First-principles data

## Si(100)-(2×1):H with one H bonded to each Si of every dimer, band of the C-O stretch of O bonded to C and Ir (mixed with the C-C stretch of CH bonded to two C; the higher in wavenumber of 2 such; 2 modes per cell) at the reacting site after the step Si-H* + Ir(acac)3 → Si-Ir(acac)2* + Hacac, 1.2 nm² surface cell
rev-vdW-DF2 results
remark: the product may have lower forms
average length of the stretching bonds: 1.291 Å

## 2H-AlN, nearest-neighbor Li(Al)–v(N) pair, charge +1, atom: N with 3 Al at 1.81 to 1.84 Å and 1 Li at 1.92 Å, 1.9 Å from the defect
HSE06 ΔSCF on r2SCAN geometries results
remark: such values missed their lab check
change in nitrogen 1s binding energy from its perfect-crystal value: -0.87 eV